Computed values

HfZr23N12 [Pmm2] by r²SCAN → bulk modulus K 184 GPa
tetragonal intermetallic Zr₅Hg₃ [P4/mmm] by r²SCAN → bulk modulus K 105 GPa
rhombohedral Sb₃AsTe₆ [R3m] by HSE06 → calculated E_g 0.60 eV
rhombohedral scandium oxide (Sc₆O) [R-3], (11-23) face by r2SCAN+rVV10 → E_surf 1.42 J/m^2
tetragonal strontium gold oxide (SrAu₂O₄) [I4₁/a] by r2SCAN+U → total magnetic moment per atom 0.00 Bohr magnetons per atom
B1 zirconium mononitride, compare: structure by LDA against the same structure relaxed again → LDA energy relative to the lower-energy structure reported for its trial 2 meV per atom
monoclinic copper tin antimonide (CuSn₂Sb₃) [Cc] by r2SCAN+rVV10 → formation energy 0.03 eV atom⁻¹
defect chalcopyrite zinc gallium telluride by a search for surface states (r2SCAN) (remark: may differ on a face or cut of like energy) → surface band gap (semilocal DFT) 1.12 eV
cubic scandium digermanate [Fd-3m], interstitial H by r2SCAN, against HSE06's band edges → donor ionization energy 1.68 eV, min(E_T − E_V, E_C − E_T) for the deepest defect level 1.68 eV, defect acceptor level above the valence band edge 3.92 eV, formation energy of H_i⁺ at the VBM relative to H₂ gas -1.40 eV
BiInO4 [P21/c] by r²SCAN → crystal density 8.00 g cm⁻³, cohesive energy per atom 3.98 eV atom⁻¹
monoclinic intermetallic Zr₂CuGa₃ (010) [Cm] by r2SCAN+rVV10 → E_surf 1.97 J/m^2
hexagonal intermetallic CaZnSn (20-23) [P6₃mc] by r²SCAN → E_surf 0.91 J/m^2
Li2Mn5F12 [C2/m] by r2SCAN+U → calculated E_g (direct) 3.63 eV
rhombohedral barium strontium oxide (Ba₃Sr₄O₇) [R-3m] by HSE06 → calculated E_g (direct) 4.05 eV
monoclinic ordered Mg₀.₈Zn₀.₂O [C2/m], element: O by r2SCAN-L → site-averaged isotropic magnetic shielding of ¹⁷O 212 ppm, σ(¹⁷O) spread between sites 26 ppm
quadruple perovskite SrCu₃Ru₄O₁₂ (100) by r²SCAN → E_ads(O) from r2SCAN 1.163 eV, adsorption energy of OOH calculated with the r²SCAN functional 2.80 eV, atomic oxygen adsorption energy minus OOH adsorption energy from the r²SCAN meta-GGA -1.64 eV
triclinic cadmium zinc technetium telluride (Cd₈Zn₃TcTe₁₂) [P1] by r2SCAN+rVV10 → total magnetic moment per atom 0.00 Bohr magnetons per atom
monoclinic strontium iron tantalum oxide (Sr₂FeTaO₆) [P2₁/c] by r2SCAN (on a learned potential's structures, which DFT didn't relax again where its forces were small, with any size correction from that potential's own relaxations) (remark: here with no correction for the supercell's size) → O vacancy migration barrier along the lowest-energy path 0.89 eV
orthorhombic niobium rhodium germanide (NbRhGe) [Pnma] by r²SCAN → formation energy -0.68 eV atom⁻¹
Hf3SnC2 [P63/mmc], (10-10) surface by r²SCAN → E_surf 1.94 J/m^2
alpha-hafnium metal by r2SCAN+rVV10 → formation energy 0.00 eV atom⁻¹
orthorhombic intermetallic La₂Ni₂Zn [Immm] by GGA-PBEsol → bulk modulus K 80 GPa
monoclinic Cd₂Zn₂TeSe₃ [C2] by HSE06 → total magnetic moment per atom 0.00 Bohr magnetons per atom
orthorhombic intermetallic Y₂MgRh₂ [Immm] by r²SCAN → bulk modulus K 97 GPa